Simulation summary

compound; space group; case; functional; result
SrCaY₂Au₄Zn₄; C2/m, monoclinic; -2.4% biaxial strain parallel to (001); HISS; cell volume per atom 22.2 A^3/atom
Ca₂SnS₃; Immm, orthorhombic; -; PET-OMAD-S (machine-learned potential); incompressibility 59 GPa
Th₂NAsO; P3m1, trigonal; under biaxial strain of +1.5% in the (0001) plane, other dimensions fixed; GGA-PBEsol; softest optical mode frequency at q = 0 (negative if unstable) 88.78 1/cm
ScIn3AlN5; R3m; +3% uniaxial strain along [1-100]; BLYP; calculated minimum vertical band gap 0.641 eV